Calculated properties

| Formula | Case | Theory | Remark | Binding energy E_b of the molybdenum 3d5/2 level with respect to the Fermi energy after calibration to one experimental line [eV] | XPS chemical shift of Mo 3d5/2 from the substrate component [eV] |
|---|---|---|---|---|---|
| pristine Mo(110) | surface Mo atom (bonded to 10 Mo, and to 3 C of the adsorbate; level with the adsorbate-free surface's top heavy atom) beside intact adsorbed aniline, at a coverage of 0.89/nm² | RPBE ΔSCF on r²SCAN+rVV10 geometries | its lab check passed, but had no case like this | 227.73 | -0.16 |